Relaxed structures from a DFT study of the In vacancy at the In core of the 90° Shockley partial in InP (F-43m)

They can include metastable forms and reference structures, such as a clean host or a free molecule. Learned potentials proposed many of the starting structures, and made any amorphous part.

The defect in the dipole's cell (In287P288, charge -3), relaxed in r2SCAN:
575
Lattice="20.4103 -20.5032 0.021 22.9027 20.5032 -0.0398 0 0 16.707" pbc="T T T"
P 16.288 -14.102 0.029
In 18.705 -13.247 0.022
P 11.422 -10.69 0.038
P 18.674 -10.681 0.015
In 13.839 -9.791 0.008
In 21.089 -9.83 0.008
P 21.124 -7.267 0.007
In 30.655 -6.488 0.006
In 8.96 -6.367 0.024
P 8.876 -3.821 0.026
In 3.997 -2.975 0.015
P 39.701 -0.428 -0.017
In 8.427 0.385 0.026
P 36.881 2.93 0.018
P 8.011 2.957 -0.003
In 39.29 3.83 0.003
In 17.351 3.92 0.004
P 31.89 6.344 0.035
P 24.593 6.411 -0.013
P 17.446 6.465 0.009
In 34.324 7.222 0.023
In 12.657 7.285 -0.014
In 19.831 7.304 -0.005
In 27.019 7.251 -0.007
P 12.653 9.823 -0.012
P 27.054 9.815 -0.004
P 19.843 9.856 0.003
In 15.044 10.669 0.028
In 22.24 10.708 -0.007
In 29.476 10.672 0.011
P 29.449 13.235 -0.004
P 22.193 13.265 -0.007
In 17.363 14.116 0.017
In 24.599 14.115 -0.012
P 24.484 16.673 -0.023
In 19.608 17.53 -0.002
P 37.643 -3.843 0.056
In 33.005 -3.056 0.145
In 37.219 0.345 0.074
In 31.891 3.756 0.088
P 14.995 13.212 0.075
In 14.477 0.627 0.246
P 33.659 -0.697 0.532
In 11.998 0.578 1.513
P 12.754 -3.736 1.95
In 12.673 -6.302 2.043
P 29.958 -0.505 2.001
P 22.896 -0.423 2.038
In 25.359 0.432 1.966
In 40.922 0.435 2.046
P 25.697 2.982 2.047
P 11.427 3.052 2.021
In 28.167 3.797 2.048
In 6.796 3.89 2.015
In 9.084 7.286 2.025
P 22.942 20.073 2.013
P 17.652 -17.512 2.117
In 20.062 -16.662 2.102
P 19.934 -14.1 2.102
P 27.103 -14.065 2.065
In 15.033 -13.279 2.119
In 22.342 -13.255 2.088
P 15.036 -10.69 2.102
P 22.288 -10.694 2.092
P 29.458 -10.673 2.073
In 31.866 -9.868 2.088
In 10.219 -9.779 2.126
In 17.46 -9.82 2.104
In 24.69 -9.84 2.081
P 24.704 -7.281 2.085
P 31.855 -7.337 2.078
P 10.235 -7.194 2.11
P 17.5 -7.248 2.101
In 19.927 -6.397 2.094
In 27.102 -6.428 2.076
P 27.184 -3.873 2.067
P 5.24 -3.821 2.119
P 20.066 -3.833 2.09
In 22.496 -2.968 2.072
In 29.583 -3.04 2.061
In 7.666 -2.917 2.133
In 15.26 -2.926 2.073
In 36.49 -2.871 2.149
P 15.893 -0.443 2.126
In 4.851 0.426 2.105
In 18.252 0.429 2.11
P 4.428 2.97 2.075
P 18.498 2.988 2.082
In 35.59 3.648 2.137
In 13.785 3.939 2.053
In 20.886 3.859 2.078
P 35.523 6.278 2.098
P 21.003 6.419 2.082
P 28.244 6.373 2.071
P 13.846 6.483 2.085
In 30.686 7.216 2.129
In 16.241 7.286 2.092
In 23.404 7.282 2.079
P 16.247 9.833 2.108
P 23.438 9.842 2.083
P 30.708 9.802 2.099
In 18.633 10.698 2.089
In 25.85 10.697 2.082
P 18.582 13.248 2.09
P 25.818 13.258 2.08
In 20.971 14.109 2.081
In 28.236 14.124 2.083
P 20.849 16.659 2.069
In 23.238 17.52 2.06
In 34.223 -6.428 2.196
P 7.292 -0.377 2.184
P 36.057 -0.388 2.188
P 33.056 2.835 2.209
P 34.154 -3.9 2.277
In 32.373 0.319 2.421
P 12.344 -0.442 3.873
In 28.785 0.419 4.031
P 30.644 -4.056 4.126
In 11.653 -2.898 4.106
P 3.579 -0.448 4.143
P 26.384 -0.438 4.132
In 37.453 0.415 4.079
P 14.927 2.976 4.128
P 7.887 3.11 4.14
In 24.496 3.851 4.142
In 10.275 3.956 4.098
P 10.265 6.499 4.124
P 21.25 -17.521 4.2
In 23.651 -16.668 4.183
P 16.312 -14.082 4.203
P 23.525 -14.111 4.184
In 25.92 -13.256 4.169
In 18.728 -13.235 4.193
P 11.424 -10.699 4.205
P 18.684 -10.671 4.191
P 25.862 -10.702 4.174
In 28.257 -9.863 4.161
In 13.836 -9.78 4.187
In 21.099 -9.826 4.183
P 21.125 -7.264 4.183
P 28.246 -7.323 4.164
P 13.858 -7.198 4.166
In 30.66 -6.571 4.164
In 16.301 -6.365 4.197
In 23.534 -6.406 4.174
In 9.036 -6.249 4.197
P 37.713 -3.856 4.186
P 16.417 -3.801 4.205
P 23.653 -3.846 4.169
P 9.075 -3.647 4.197
In 3.95 -2.993 4.19
In 18.876 -2.96 4.184
In 26.062 -2.987 4.155
P 19.329 -0.427 4.247
P 39.884 -0.423 4.204
In 1.175 0.43 4.159
In 14.72 0.404 4.207
In 21.757 0.438 4.172
P 29.35 2.936 4.168
P 22.074 2.99 4.162
P 36.935 2.965 4.221
In 17.308 3.84 4.164
In 39.335 3.858 4.174
P 31.888 6.313 4.233
P 17.408 6.401 4.175
P 24.613 6.416 4.158
In 34.32 7.211 4.174
In 12.663 7.305 4.165
In 19.799 7.265 4.168
In 27.036 7.27 4.153
P 12.65 9.845 4.168
P 19.825 9.822 4.172
P 27.08 9.842 4.164
In 15.051 10.663 4.195
In 22.221 10.686 4.17
In 29.506 10.721 4.175
P 15.027 13.201 4.228
P 22.175 13.242 4.17
P 29.513 13.302 4.165
In 17.397 14.105 4.184
In 24.578 14.096 4.165
P 24.448 16.65 4.157
In 19.672 17.53 4.174
In 8.386 0.589 4.316
In 31.877 3.713 4.29
In 32.947 -3.094 4.381
P 32.272 -0.61 5.014
In 10.854 0.606 5.599
P 30.201 -0.626 5.898
P 27.195 -3.888 6.244
In 29.599 -3.113 6.2
P 36.263 -0.454 6.176
P 7.006 -0.448 6.24
In 25.282 0.459 6.243
P 11.433 3.048 6.165
P 25.667 3.001 6.248
In 20.874 3.843 6.247
In 28.12 3.85 6.222
In 13.82 3.862 6.223
P 13.84 6.422 6.235
In 9.075 7.296 6.217
In 23.397 7.266 6.245
In 28.219 14.097 6.244
P 17.659 -17.502 6.316
In 20.071 -16.652 6.305
P 19.935 -14.092 6.29
P 27.098 -14.068 6.277
In 22.345 -13.251 6.282
In 15.085 -13.222 6.29
P 22.291 -10.689 6.276
P 29.457 -10.662 6.255
P 15.055 -10.65 6.281
In 31.862 -9.85 6.276
In 10.22 -9.784 6.287
In 17.479 -9.806 6.282
In 24.694 -9.837 6.269
P 24.709 -7.279 6.264
P 31.855 -7.312 6.275
P 10.232 -7.198 6.283
P 17.513 -7.242 6.283
In 34.248 -6.48 6.335
In 19.937 -6.396 6.275
In 27.113 -6.442 6.257
In 12.67 -6.313 6.278
P 5.21 -3.855 6.27
P 20.068 -3.837 6.275
P 12.739 -3.734 6.289
In 22.493 -2.974 6.261
In 36.542 -3.003 6.272
In 7.625 -2.935 6.253
In 15.232 -2.91 6.317
P 22.868 -0.429 6.288
In 4.649 0.416 6.276
In 18.08 0.435 6.324
In 41.002 0.458 6.285
P 4.398 2.975 6.263
P 18.471 2.98 6.261
In 35.691 3.838 6.295
In 6.77 3.883 6.254
P 20.992 6.406 6.255
P 28.228 6.411 6.254
P 35.571 6.404 6.275
In 30.672 7.242 6.289
In 16.229 7.264 6.262
P 16.241 9.815 6.279
P 23.43 9.827 6.256
P 30.702 9.82 6.268
In 18.632 10.673 6.262
In 25.843 10.677 6.252
P 18.593 13.222 6.263
P 25.803 13.236 6.251
In 20.98 14.096 6.266
P 20.864 16.648 6.265
In 23.25 17.52 6.259
P 23.005 20.079 6.271
P 34.207 -3.938 6.41
P 15.626 -0.373 6.45
P 33.257 2.925 6.397
In 33.922 0.433 6.704
P 10.545 -0.472 7.911
In 29.092 0.434 8.111
P 26.591 -0.428 8.234
P 28.307 -7.264 8.346
P 30.791 -3.858 8.326
P 23.674 -3.84 8.344
In 26.084 -2.96 8.318
In 11.272 -2.911 8.274
P 39.802 -0.44 8.35
In 8.186 0.373 8.315
In 37.392 0.393 8.26
P 7.958 2.954 8.3
P 29.388 2.974 8.281
P 14.983 3.091 8.336
In 10.3 3.913 8.261
In 24.458 3.858 8.334
P 24.584 6.415 8.345
P 10.261 6.458 8.293
In 12.661 7.268 8.316
In 19.821 7.289 8.346
In 27.011 7.255 8.346
P 12.653 9.809 8.325
P 27.048 9.817 8.348
In 22.234 10.692 8.349
P 29.44 13.231 8.34
In 24.594 14.099 8.346
P 24.476 16.655 8.345
P 21.279 -17.519 8.399
In 23.68 -16.665 8.395
P 16.297 -14.088 8.387
P 23.545 -14.104 8.375
In 18.717 -13.238 8.379
In 25.938 -13.231 8.375
P 11.419 -10.677 8.385
P 18.68 -10.674 8.373
P 25.891 -10.674 8.36
In 13.839 -9.788 8.376
In 21.096 -9.824 8.365
In 28.291 -9.821 8.351
P 21.13 -7.262 8.363
P 13.874 -7.212 8.366
In 8.952 -6.385 8.372
In 16.312 -6.373 8.378
In 23.542 -6.402 8.352
In 30.71 -6.421 8.355
P 37.702 -3.906 8.367
P 8.857 -3.834 8.358
P 16.435 -3.813 8.394
In 3.985 -2.989 8.373
In 18.881 -2.973 8.371
P 19.229 -0.429 8.425
In 1.229 0.433 8.43
In 21.657 0.441 8.362
P 36.911 2.938 8.385
P 22.031 2.987 8.353
In 31.887 3.762 8.418
In 17.352 3.899 8.352
In 39.324 3.851 8.365
P 31.888 6.348 8.378
P 17.432 6.446 8.351
In 34.315 7.241 8.359
P 19.835 9.842 8.356
In 15.046 10.65 8.368
In 29.471 10.669 8.357
P 15.01 13.196 8.411
P 22.189 13.248 8.356
In 17.398 14.053 8.353
In 19.655 17.504 8.353
P 3.648 -0.44 8.453
In 33.205 -3.072 8.577
In 14.451 0.589 8.561
P 33.954 -0.605 9.189
In 11.92 0.593 9.74
P 35.982 -0.607 10.162
P 29.986 -0.494 10.275
In 25.337 0.441 10.323
P 11.424 3.07 10.345
P 27.132 -14.123 10.444
P 22.294 -10.689 10.45
P 29.459 -10.698 10.432
In 31.864 -9.894 10.431
In 24.697 -9.834 10.446
P 31.844 -7.359 10.425
P 24.718 -7.276 10.437
In 27.117 -6.423 10.427
In 12.652 -6.252 10.422
P 27.21 -3.865 10.404
P 12.688 -3.661 10.36
In 22.49 -2.972 10.427
In 29.611 -3.038 10.4
P 22.886 -0.428 10.414
P 25.686 2.987 10.403
In 6.883 3.818 10.43
In 20.845 3.846 10.446
In 28.153 3.809 10.399
In 13.774 3.97 10.382
P 35.512 6.308 10.439
P 20.981 6.409 10.442
P 28.236 6.38 10.424
P 13.84 6.502 10.425
In 9.101 7.257 10.406
In 16.243 7.28 10.439
In 23.387 7.27 10.438
P 23.428 9.831 10.442
P 30.703 9.811 10.446
In 18.635 10.685 10.449
In 25.842 10.685 10.439
P 25.813 13.247 10.439
In 20.974 14.097 10.446
In 28.232 14.107 10.436
P 20.849 16.652 10.449
In 23.241 17.513 10.433
P 22.906 20.064 10.443
P 17.663 -17.506 10.486
In 20.074 -16.653 10.481
P 19.934 -14.096 10.466
In 15.033 -13.271 10.473
In 22.342 -13.249 10.458
P 15.034 -10.687 10.466
In 10.218 -9.777 10.476
In 17.46 -9.822 10.462
P 17.503 -7.253 10.469
P 10.23 -7.195 10.459
In 34.229 -6.535 10.55
In 19.93 -6.403 10.453
P 5.231 -3.837 10.468
P 20.065 -3.842 10.46
In 36.516 -3.117 10.471
In 7.655 -2.952 10.482
In 15.207 -2.887 10.457
In 4.903 0.42 10.52
In 18.053 0.428 10.539
In 40.895 0.445 10.462
P 4.484 2.965 10.452
P 18.442 2.977 10.459
In 35.555 3.703 10.452
In 30.675 7.229 10.467
P 16.248 9.824 10.454
P 18.584 13.237 10.46
P 7.376 -0.4 10.587
P 33.027 2.879 10.565
P 34.167 -4.004 10.7
P 15.616 -0.368 10.65
In 32.308 0.401 10.872
P 11.503 -0.209 12.181
In 28.796 0.414 12.336
P 23.537 -14.119 12.542
In 18.705 -13.253 12.55
In 25.94 -13.283 12.535
P 18.676 -10.69 12.544
P 25.866 -10.725 12.529
In 28.259 -9.883 12.52
In 13.827 -9.761 12.542
In 21.09 -9.838 12.536
P 21.128 -7.278 12.533
P 28.239 -7.342 12.516
P 13.846 -7.174 12.523
In 30.653 -6.601 12.52
In 23.533 -6.412 12.52
P 30.621 -4.083 12.469
P 23.656 -3.855 12.509
P 9.008 -3.725 12.545
In 18.853 -2.966 12.543
In 26.061 -2.991 12.485
In 11.47 -2.765 12.476
P 3.629 -0.454 12.544
P 26.401 -0.443 12.457
P 39.591 -0.429 12.467
In 1.206 0.429 12.549
In 21.708 0.432 12.527
In 37.09 0.41 12.473
P 29.342 2.935 12.507
P 8.088 2.992 12.512
P 14.813 3.048 12.516
P 22.052 2.981 12.517
P 36.864 2.966 12.527
In 17.235 3.83 12.533
In 24.479 3.842 12.5
In 39.303 3.829 12.518
P 17.385 6.396 12.535
P 24.602 6.407 12.515
P 10.299 6.451 12.488
In 34.313 7.224 12.533
In 12.671 7.311 12.528
In 19.78 7.259 12.53
In 27.028 7.258 12.515
P 12.65 9.846 12.517
P 19.817 9.821 12.539
P 27.071 9.828 12.521
In 22.217 10.683 12.531
In 29.494 10.701 12.533
P 22.175 13.242 12.536
P 29.494 13.277 12.521
In 24.581 14.094 12.526
P 24.46 16.65 12.523
In 19.628 17.532 12.525
P 21.285 -17.522 12.561
In 23.692 -16.675 12.551
P 16.284 -14.108 12.555
P 11.42 -10.69 12.559
In 16.293 -6.351 12.551
In 9.016 -6.304 12.555
P 37.678 -3.866 12.598
P 16.388 -3.789 12.564
In 3.968 -3.001 12.555
P 19.264 -0.429 12.602
In 8.84 0.514 12.58
In 31.842 3.776 12.642
In 10.466 3.9 12.591
P 31.873 6.355 12.578
In 15.06 10.63 12.554
P 15.028 13.162 12.596
In 17.386 14.086 12.554
In 14.158 0.55 12.656
In 32.916 -3.138 12.768
P 32.191 -0.649 13.285
P 30.149 -0.665 14.216
In 29.548 -3.157 14.541
P 7.352 -0.394 14.531
P 17.629 -17.515 14.649
In 20.05 -16.672 14.64
P 19.917 -14.11 14.638
P 27.138 -14.131 14.613
In 22.328 -13.265 14.627
In 15.072 -13.232 14.646
P 15.049 -10.659 14.623
P 22.278 -10.703 14.626
P 29.455 -10.694 14.609
In 31.857 -9.876 14.633
In 17.474 -9.814 14.63
In 24.68 -9.849 14.61
P 17.515 -7.253 14.62
P 24.692 -7.293 14.611
P 31.833 -7.344 14.634
P 10.23 -7.203 14.644
In 27.093 -6.461 14.605
In 19.939 -6.405 14.62
In 12.645 -6.244 14.615
P 27.147 -3.908 14.583
P 5.241 -3.835 14.633
P 20.076 -3.85 14.612
P 12.653 -3.662 14.619
In 22.5 -2.983 14.604
In 7.666 -2.935 14.623
P 22.899 -0.441 14.601
P 36.061 -0.448 14.601
In 4.901 0.421 14.566
In 17.942 0.444 14.632
In 25.317 0.446 14.582
In 40.821 0.428 14.578
P 11.474 2.763 14.586
P 4.481 2.965 14.602
P 18.434 2.978 14.61
P 25.673 2.991 14.594
In 6.885 3.803 14.606
In 20.847 3.836 14.598
In 28.127 3.831 14.583
In 13.685 3.919 14.638
P 20.985 6.402 14.61
P 28.231 6.396 14.609
P 35.559 6.39 14.623
P 13.841 6.468 14.611
In 9.107 7.263 14.578
In 16.232 7.274 14.632
In 23.393 7.263 14.602
P 16.245 9.823 14.65
P 23.433 9.827 14.612
P 30.702 9.822 14.628
In 18.629 10.694 14.627
In 25.847 10.681 14.61
P 18.579 13.247 14.644
P 25.817 13.244 14.608
In 20.966 14.117 14.619
In 28.236 14.108 14.608
P 20.837 16.672 14.617
In 23.231 17.529 14.605
P 22.882 20.078 14.572
In 10.222 -9.786 14.652
In 34.225 -6.518 14.693
In 36.449 -2.983 14.673
In 15.149 -2.883 14.65
P 15.434 -0.326 14.732
P 33.197 2.967 14.717
In 35.64 3.819 14.657
In 30.669 7.246 14.659
P 34.149 -3.997 14.778
In 33.634 0.454 15.052
P 10.773 -0.353 16.255
In 29.145 0.398 16.497
P 26.617 -0.44 16.585
P 29.399 2.951 16.639
In 10.386 3.876 16.557
P 21.273 -17.529 16.718
In 23.676 -16.683 16.703
P 23.537 -14.12 16.706
In 25.929 -13.248 16.676
P 25.869 -10.694 16.695
In 28.267 -9.851 16.693
P 28.257 -7.307 16.698
P 13.874 -7.217 16.674
In 16.311 -6.374 16.705
In 23.535 -6.406 16.704
P 30.653 -3.956 16.674
P 16.437 -3.817 16.683
P 23.67 -3.844 16.695
In 18.883 -2.972 16.697
In 26.082 -2.966 16.677
In 11.257 -2.783 16.69
P 3.701 -0.421 16.678
P 19.267 -0.431 16.656
In 1.241 0.423 16.678
In 21.692 0.437 16.66
P 22.045 2.985 16.686
P 14.989 3.133 16.686
In 24.47 3.852 16.68
P 10.275 6.436 16.666
